First-principles data

Na4GaI5 in C2/m / GGA-PBEsol / formation energy -1.24 eV per atom
Mg2PbHg9S6Te6 in Cm / MS-B86bl (remark: doubtful: it includes the strain energy of another functional's geometry) / formation energy -0.23 eV per atom
C13H17Br2N5O2Pt in P-1 / HSE06+D3(BJ) (remark: doubtful: the cell isn't fully relaxed) / formation energy -0.20 eV per atom
Sr2ZrNi3Sb4 in P-4m2 / AM05 / formation energy -0.57 eV per atom
AuCu2GaS4 in I-42m / HSE06 (remark: doubtful: it includes the strain energy of another functional's geometry) / formation energy -0.27 eV per atom
Ag2SbAsSe4 in Imma / PET-MAD-S 1.6 (machine-learned potential) / formation energy -0.14 eV per atom
CaPt2GaPb in P4/nmm / WC / formation energy -0.60 eV per atom
CoPtNi2Al4 in P4mm / HSE06 (remark: doubtful: it includes the strain energy of another functional's geometry) / formation energy -0.78 eV per atom
Ge3AsO4F3 in R3 / HSE06 (remark: doubtful: it includes the strain energy of another functional's geometry) / formation energy -1.57 eV per atom
Ca2CoPt3 in R-3m / r²SCAN (remark: not the ground state) / formation energy -0.83 eV per atom
YAgAl in P6_3/mmc / GGA-PBEsol / formation energy -0.43 eV per atom
Mn2Co3Zn in P-3m1 / BEEF-vdW / formation energy -0.02 eV per atom
HgMg2S3 in P3m1 / LDA / formation energy -1.10 eV per atom
Sc5Ag4Tl in P4/mmm / r²SCAN / formation energy -0.31 eV per atom
In2Ti2O7 in C2/m / SCAN+rVV10 / formation energy -2.70 eV per atom
LiCdCl3 in Cmc21 / PET-OMat-S (machine-learned potential) (remark: doubtful: it includes the strain energy of another functional's geometry) / formation energy -1.52 eV per atom
KPN2 in Fd-3m / RPA@r²SCAN / formation energy -0.52 eV per atom
Y4PtAl3 in Pmm2 / TM (remark: doubtful: it includes the strain energy of another functional's geometry) / formation energy -0.60 eV per atom
Au8Al in C2/m / LDA (remark: doubtful: it includes the strain energy of another functional's geometry) / formation energy -0.10 eV per atom
Sb2TeSeS in C2/m / rMS-RPBEl (remark: doubtful: it includes the strain energy of another functional's geometry) / formation energy -0.13 eV per atom
ordered Sn0.4Ge0.6 in R3m / r²SCAN / formation energy 0.04 eV per atom
Re2Sn3Te10 in P-3m1 / HSE06 (remark: doubtful: it includes the strain energy of another functional's geometry) / formation energy 0.11 eV per atom
RbCd4P2Sb in R-3m / r²SCAN / formation energy -0.28 eV per atom
MgPb3Hg2Te6 in C2 / WC (remark: doubtful: it includes the strain energy of another functional's geometry) / formation energy -0.21 eV per atom